Nb2Fe in P-3m1 was studied in HSE12s (remark: doubtful: a missing or small moment may come from starting with too little spin, or none), where its cell volume per atom equals 15 A^3/atom.
Mg2Hg4Se5S in Cm (+0.75% biaxial strain parallel to (100)) was studied in r2SCAN meta-GGA, where its wavenumber of the lowest-lying optical phonon at the Brillouin zone centre (negative if imaginary) equals 22.44 cm-1.
Fr2NbSeCl5 in I4mm was studied in r2SCAN+D3(BJ)-ATM, where its one-third of the trace of the high-frequency dielectric tensor equals 3.215 and its mean long-wavelength refractive index equals 1.793.
beta-cristobalite silicon dioxide in I-42d (+0.8% biaxial strain parallel to (001)) was studied in HSE06 hybrid DFT, where its a-axis length equals 5.075 Å, its unit-cell parameter c equals 7.305 Å, its crystal density equals 2.121 g cm⁻³, its mean distance to the closest neighbouring atom equals 1.609 Å, its shortest Si nearest-neighbour distance equals 1.609 Å and its distance from Si to its farthest first-shell neighbor equals 1.609 Å. When unstrained SiO2 (phase not stated) is measured, the density is 2.65 g/cm³ (crystalline). When unstrained SiO2 (β-cristobalite, I-42d) is measured, a = 5.07, c = 7.17 Å.